near-interface O vacancy complexed with 2 H atoms at SiO2/GaN(1-100), 0.7 Å into the amorphous SiO2 from interface 1 by HISS (remark: one site in one model; a metastable level in HSE06; includes a wider rearrangement of the stack; the same calculation in HSE06 missed its lab check) => (+2/+1) charge transition level above the VBM of GaN 3.29 eV
V_O near the Al2O3/GaN(0001) interface, 1.1 Å into the amorphous Al2O3 from interface 2, the N face, (000-1), of GaN against Al2O3 by r2SCAN meta-GGA (remark: one site in one model; one charge is only metastable; the glass itself may hold the carrier; the defect moves or rebonds away from this site; the same calculation in HSE06 missed its lab check) => (0/-1) charge transition level above the VBM of GaN 3.08 eV